First-principles data

Ni4Co (#166) by r²SCAN → compression modulus 220 GPa
ZnPbSbAs (Cc) by r2SCAN+rVV10 → E_form -0.03 eV per atom